Calculated properties

With RPBE//rev-vdW-DF2, we obtain for SiH3CH3 on iPr-dad-precovered Ni/Si-terminated NiSi(111) (0.6 iPr-dad/nm²) (1.54 nm² cell, iPr-dad: 1,4-diisopropyl-1,4-diazabutadiene) (remark: the same calculation in rev-vdW-DF2 missed its lab check on clean surfaces; an adsorbed state may be short-lived; the clean surface's cell may differ in width) an E_ads − E_ads(clean surface), positive if weaker of 0.02 eV.
Calculations on SiH2I2 on silicon-terminated CoSi2(111) with a pre-existing acetylacetonate (acac) coverage of 3.4 per nm² (1.49 nm² cell, acac: acetylacetonate) with optB88-vdW//rev-vdW-DF2 (remark: the same calculation in rev-vdW-DF2 missed its lab check on clean surfaces; the surface itself rearranges; the layer rearranges into a lower form than its reference; the layer has a lower arrangement that the search missed; the clean surface's cell may differ in width) yield an E_ads − E_ads(clean surface), positive if weaker of 0.19 eV.
With r2SCAN+rVV10//rev-vdW-DF2, we obtain for Ru(C6H6)(chd) adsorbed on Al-terminated RuAl(100) precovered with 1.9 CH3CH(CH2)CH3 per nm² (1.61 nm² cell, chd: 1,3-cyclohexadiene) (remark: the same calculation in rev-vdW-DF2 missed its lab check on clean surfaces; it binds differently on the clean surface) an E_ads − E_ads(clean surface), positive if weaker of 0.01 eV.
With RPBE//rev-vdW-DF2, we obtain for MoO2Cl2 on C2H5-precovered Mo(110) (3.6 C2H5/nm²) (1.12 nm² cell) (remark: the same calculation in rev-vdW-DF2 missed its lab check on clean surfaces; the layer rearranges into a higher form than its reference, and a lower one may exist; it may split as it lands) an E_ads − E_ads(clean surface), positive if weaker of 0.54 eV.
With rev-vdW-DF2, we obtain for Ru(tmm)(CO)3 adsorbed on Ru(10-15) precovered with 2.4 tmm per nm² (1.69 nm² cell, tmm: trimethylenemethane) (remark: this method missed its lab check on clean surfaces; a ligand is bound by another atom than usual; it may split as it lands) an E_ads − E_ads(clean surface), positive if weaker of 1.49 eV.
Calculations on NH2NH adsorbed on Rh(111) precovered with 2.5 Me-amd per nm² (1.57 nm² cell, Me-amd: N,N'-dimethylacetamidinate) with optB88-vdW//rev-vdW-DF2 (remark: the same calculation in rev-vdW-DF2 missed its lab check on clean surfaces; the clean surface's cell may differ in width) yield an E_ads − E_ads(clean surface), positive if weaker of 0.24 eV.
Calculations on AlCl3 adsorbed on Al-terminated θ-CuAl2(001) precovered with 1.1 iPr-amd per nm² (1.83 nm² cell, iPr-amd: N,N'-diisopropylacetamidinate) with rev-vdW-DF2 (remark: this method missed its lab check on clean surfaces; the clean surface's cell may differ in width) yield an E_ads − E_ads(clean surface), positive if weaker of -0.19 eV.
Calculations on SiH3SiH2SiH2 adsorbed on Ru/Si-terminated CsCl-type RuSi(110) precovered with 6.2 CO per nm² (0.97 nm² cell) with RPBE//rev-vdW-DF2 (remark: the same calculation in rev-vdW-DF2 missed its lab check on clean surfaces; an adsorbate has partly split) yield an E_ads − E_ads(clean surface), positive if weaker of 2.05 eV.
Calculations on SiHI2 adsorbed on Si-terminated tetragonal MoSi2(112) precovered with 3.6 (Cp) per nm² (1.65 nm² cell) with r2SCAN+rVV10//rev-vdW-DF2 (remark: the same calculation in rev-vdW-DF2 missed its lab check on clean surfaces; the layer rearranges into a higher form than its reference, and a lower one may exist; an adsorbed state may be short-lived; the search may have missed a lower arrangement of the layer; the clean surface's cell may differ in width) yield an E_ads − E_ads(clean surface), positive if weaker of 1.36 eV.
Calculations on TiF4 adsorbed on Al-terminated Al3Ti(110) precovered with 17.1 Al per nm² (1.4 nm² cell) with rev-vdW-DF2 (remark: this method missed its lab check on clean surfaces; it binds differently on the clean surface) yield an E_ads − E_ads(clean surface), positive if weaker of 1.94 eV.
Calculations on SiH3Cl adsorbed on silicon-terminated PtSi(011) (lattice axes b < a < c) with a precoverage of 17.7 Pt per nm² (1.58 nm² cell) with rev-vdW-DF2 (remark: this method missed its lab check on clean surfaces; an adsorbed state may be short-lived; it may split as it lands; it binds differently on the clean surface) yield an E_ads − E_ads(clean surface), positive if weaker of -0.24 eV.
Calculations on Al(CH3)2 adsorbed on Al/Co-terminated CoAl(110) precovered with 6.6 Cl per nm² (0.91 nm² cell) with rev-vdW-DF2 (remark: this method missed its lab check on clean surfaces; an adsorbed state may be short-lived; it binds differently on the clean surface) yield an E_ads − E_ads(clean surface), positive if weaker of 0.08 eV.
Calculations on Al(CH3)2 adsorbed on Al-terminated Al3Ta(110) precovered with 8.6 CH3O per nm² (1.4 nm² cell) with rev-vdW-DF2 (remark: this method missed its lab check on clean surfaces; the surface itself rearranges; the layer rearranges into a higher form than its reference, and a lower one may exist; an adsorbed state may be short-lived; the layer has a lower arrangement that the search missed; it binds differently on the clean surface) yield an E_ads − E_ads(clean surface), positive if weaker of 0.25 eV.